We ran SevenNet-0 (machine-learned potential) on trigonal CoPdCu (#164) and found that its atomic volume is 13.0 Å³ per atom.
We ran DFT (PBEsol) on monoclinic ZnV$_{2}$O$_{6}$ (#5) (+2.25% biaxial strain in the (001) plane) (remark: doubtful) and found that its atomic volume is 13.8 Å³ per atom.
We ran WC on hexagonal Bi$_{2}$InGaO$_{6}$ (#187) (at 3 GPa) and found that its atomic volume is 14.4 Å³ per atom.
When trigonal ScInAl$_{2}$As$_{4}$ (#156) (-0.75% biaxial strain in the (0001) plane) is calculated with PET-OMAD-S (machine-learned potential), the atomic volume is 25.1 Å³ per atom.